DFT results

LDA run on Mg-Ta co-doped wurtzite AlN with 25% Mg and 12.5% Ta on the cation sites, (0001) film, -3% biaxial strain, one Al30Mg12Ta6N48 SQS (remark: the same calculation in r2SCAN+rVV10 missed its lab check) finished: electromechanical coupling factor kt² = 6.7 %
RPBE//r²SCAN+rVV10 run on bare Cu(110) following iodine adsorption, 1.4 × 10¹⁴ cm⁻² I added, removal of one surface atom as Cu(g), surface unit cell of 0.72 nm² (remark: not checked against measurements; an upper bound) finished: energy cost of removal at the easiest site found, with any ligands abstracted from the surface = 3.16 eV
PBE0-D3(BJ)//ωB97X-D3(BJ) run on gaseous MeOCH2CH2OMe, name: 1,2-dimethoxyethane finished: vertical ionization energy = 9.33 eV, ionization energy (adiabatic) = 8.65 eV
r²SCAN-D4/SMD//B3LYP-D4 run on cleavage of the Si–N bond of the silicon nitride cluster model Si(NHSiH3)(NH2)2-NHSiH3 by HF in aqueous solution, 1 M etchant, 3 more waters treated explicitly, associative channel (remark: this method missed its lab check; in ωB97M-V/SMD it lies below a neighboring minimum, so is no barrier from that side) finished: ΔG(separated reactants → TS2) at 25 °C with 2 H transfers in TS2 = 0.4 kJ mol⁻¹, G_rel of the 3rd TS (H transfer, T = 25 °C, zero at separated reactants) = 6.1 kJ mol⁻¹, Gibbs free energy of the fourth transition state (Si-N bond cleavage) relative to the separated reactants at 25 °C = -9.6 kJ mol⁻¹